Computed values

HSE06+D3 run on Sn2PtS3Se3 [P3m1], +1.6% biaxial strain in the (0001) plane finished: computed min. direct gap = 1.933 eV, E_strained − E_unstrained = 5.893 meV per atom, mean in-plane stress σ∥ (positive = tensile) = 2.530 GPa